C40 tungsten disilicide by DFT (r2SCAN) (remark: doubtful: the gap is so narrow that the bands may be crossed or inverted) -> calculated band gap 0.13 eV [observed: WSi2 (hexagonal, P6222): band gap 0.4 eV (film, thermal gap from intrinsic region above 800 K, metastable phase, sheet resistivity vs temperature)]
Li2InGaO4 [C2/m] by DFT (r2SCAN) -> calculated band gap 3.57 eV
cubic perovskite lead titanate, P = 3 GPa by DFT-PBE -> calculated band gap 1.62 eV
ZnSe (zinc selenide) [P63mc], lattice parameters set to ZnS values by DFT-PBE -> calculated band gap 2.07 eV [observed: unstrained ZnSe (wurtzite, P63mc): band gap 2.8 eV (0 K, direct)]
TiWO4 [Cmmm] by hybrid DFT (HSE06) -> calculated band gap 0.00 eV
LuBiAl2O6 [P4/mmm] by r²SCAN+rVV10 -> calculated band gap 3.23 eV
WMoSSe3 [Cm], under biaxial strain of -1.6% in the (100) plane by PBE+D3(BJ) -> calculated band gap 0.86 eV
CaCo2As2 [I4/mmm] by DFT (LDA) -> calculated band gap 0.00 eV
Ge2SbScTe5 [P3m1], +1.2% biaxial strain in the (0001) plane by PBE0 -> calculated band gap 1.24 eV
ZrSiO4 [F-43m] by DFT (r2SCAN) -> calculated band gap 5.44 eV [observed: ZrSiO4 (body-centred tetragonal, I41/amd): band gap 6.5 eV (approximate experimental value)]
KScO2 [R-3m], under biaxial strain of -1.6% in the (0001) plane by DFT (r2SCAN) -> calculated band gap 4.14 eV
Ba3SnTi2O9 [Cmm2] by rVV10 -> calculated band gap 2.33 eV